Computed values

HSE06//r2SCAN+rVV10 gives the reaction O(surface) + 2 HF(g) → 2 F(surface) + H2O(g) on surface-fluorinated rutile SnO$_{2}$(110) with F in terminal (4.7 nm⁻²) and bridging (4.7 nm⁻²) sites, plus 2 F in place of each of 0.8 O atoms per nm² (1.29 nm² surface cell) (remark: not checked against measurements; a rebuilt layer, which a real surface needn't reach; sensitive to the slab's thickness) a mean energy of reaction for building up this coverage from zero of 0.19 eV.